Calculated properties

ThCr2Si2-type YIr2Si2 by r²SCAN -> ρa(300 K) 25 μΩ·cm, resistivity ρc at T = 300 K 11 μΩ·cm
orthorhombic Ba4InTaO8 (Cmmm) by r²SCAN -> Ba a-axis RMS displacement at 298 K 0.089 Å, u_rms(Ba) along b at 298 K 0.074 Å, u_rms of Ba along c at 298 K 0.091 Å, In a-axis RMS displacement at 298 K 0.060 Å, u_rms(In) along b at 298 K 0.067 Å, u_rms of In along c at 298 K 0.060 Å
orthorhombic Bi2MnRuO8 (Cmmm), at 300 K by r²SCAN+U (remark: metallic, and in good metals electrons carry most of the heat; the lattice part leaves out scattering by electrons, so may be too high) -> phonon thermal conductivity 8.1 W/mK, isotope-pure lattice thermal conductivity (LTC) 8.2 W/mK, κ_lat (grain size 100 nm) 5.6 W/mK, phonon thermal diffusivity Dph 3.0 mm²/s, volumetric heat capacity at constant volume 2.70 MJ/(m³ K), heat-capacity-weighted relative anharmonic linewidth (% of phonon frequency) 2.5
In2TiF6 (C2/m) by r²SCAN+U+rVV10 (remark: has imaginary modes) -> wavenumber of the most imaginary phonon mode -16 1/cm, highest phonon frequency ω_max 665 1/cm, highest LO phonon frequency at Γ 665 1/cm
orthorhombic K2PtAs2 (Cmcm), at 300 K by r²SCAN+rVV10 -> phonon frequency below which 50% of the heat is carried for a grain size of 100 nm 32 1/cm, phonon frequency below which 90% of the heat is carried for a grain size of 100 nm 107 1/cm
trigonal ScWMoO6 (P-31c) by r²SCAN+U -> highest phonon frequency ω_max 810 1/cm, average phonon frequency ⟨ω⟩ 384 1/cm, Debye characteristic temperature from the first moment of the phonon spectrum 737 K, largest gap in the vibrational density of states (VDOS) 64 1/cm, energy of zero-point lattice vibrations 71.4 meV per atom, specific heat at constant volume at 298 K 0.395 J/(g K)
rhombohedral CdGaSbS (R3m), at 600 K by r²SCAN+rVV10 -> a-axis lattice thermal conductivity 5.3 W/mK, lattice thermal conductivity along [010] 5.3 W/mK, lattice thermal conductivity along the c axis 4.6 W/mK
hexagonal SiC (P63mc) by r²SCAN -> maximum longitudinal piezoelectric modulus e 0.06 C m⁻², highest longitudinal piezoelectric charge constant d 0.1 pC/N, largest shear piezoelectric modulus d 0.1 pC/N, absolute value of the hydrostatic piezoelectric charge coefficient 0.1 pC/N, max. longitudinal piezo voltage constant g 1.3 mV m/N, highest thickness coupling coefficient k_t² 0.0 %
rhombohedral Sr2FeRhO6 (R-3) by r²SCAN+U -> Js 0.68 T, spin polarization at the Fermi level -100 %
cubic ZrOSe (P213) by r²SCAN -> electron Fröhlich coupling constant 1.09, electron polaron binding energy 56 meV, polaronic electron mass 1.1 mₑ, Frohlich coupling strength for holes 1.04, hole-polaron binding energy Eb 53 meV, m* (hole polaron) 1.2 mₑ
orthorhombic PbZrO3 (Pbam) by r²SCAN -> lead phonon band centre 71 1/cm, zirconium phonon band centre 220 1/cm, oxygen phonon band centre 359 1/cm
tetragonal Ti2Pt2InSb (I-42d), at 600 K by r²SCAN -> phonon frequency below which 50% of the heat is carried for a grain size of 100 nm 62 1/cm, phonon frequency below which 90% of the heat is carried for a grain size of 100 nm 139 1/cm